Crystal, Symmetry, Functional, Excess of the smallest direct bandgap over the fundamental bandgap at the DD-r2SCANH level [eV]
CsAg3S2, C2/m, DD-r2SCANH with spin-orbit coupling, 0.02
wurtzite-stannite copper zinc germanium sulfide, Pmn21, DD-r2SCANH with spin-orbit coupling, 0.00
BiAl(BO3)2, R-3, DD-r2SCANH with spin-orbit coupling, 0.16
MgBeSi2As4, I-4, DD-r2SCANH with spin-orbit coupling, 0.00
titanium trisulfide (TiS3), P21/m, DD-r2SCANH, 0.02
HgIn2Se3, C2/m, DD-r2SCANH with spin-orbit coupling, 0.09
CuInMo2O8, C2/c, DD-r2SCANH with spin-orbit coupling, 0.09
CaZnSi3O8, P-1, DD-r2SCANH with spin-orbit coupling, 0.00
SrSCl, Cmce, DD-r2SCANH with spin-orbit coupling, 0.42
LaMgAl3O7, Cmm2, DD-r2SCANH with spin-orbit coupling, 0.14
BaZr(BO3)2, R-3c, DD-r2SCANH with spin-orbit coupling, 0.00
PbTiTeO6, P-31c, DD-r2SCANH with spin-orbit coupling, 0.00
Ag2GaBSe4, I-4, DD-r2SCANH with spin-orbit coupling, 0.01
AgMg2AlTe4, I-42m, DD-r2SCANH with spin-orbit coupling, 0.00
Cs4SCl2, I41/amd, DD-r2SCANH with spin-orbit coupling, 0.00
HgCd3S4, I-42m, DD-r2SCANH with spin-orbit coupling, 0.00